First-principles data

[DFT-r2SCAN] hexagonal Mn3Ge [P63/mmc]: strain at the best match to Si(111) that keeps its symmetry = 16.9 %, smallest cell that fits Si(111) within 2% = 167 Å², strain at the best simple match to Si(111) that keeps its symmetry = 24.6 %, strain at the best simple match to Si(111) = 12.7 %
[DFT-r2SCAN] GaFe₁₂Si₃ [R3̄m]: strain at the best match to Si(111) that keeps its symmetry = 3.9 %, smallest cell that fits Si(111) within 2% = 167 Å², strain at the best simple match to Si(111) that keeps its symmetry = 3.9 %, strain at the best simple match to Si(111) = 3.9 %
[DFT-r2SCAN] B2 MnNi [Pm-3m]: strain at the best match to Si(111) that keeps its symmetry = 6.8 %, smallest cell that fits Si(111) within 2% = 193 Å², strain at the best simple match to Si(111) that keeps its symmetry = 6.8 %, strain at the best simple match to Si(111) = 6.8 %
[DFT-r2SCAN] Au₃Pa [Fm3̄m]: strain at the best match to Si(111) that keeps its symmetry = 8.8 %, smallest cell that fits Si(111) within 2% = 244 Å², strain at the best simple match to Si(111) that keeps its symmetry = 21.0 %, strain at the best simple match to Si(111) = 13.5 %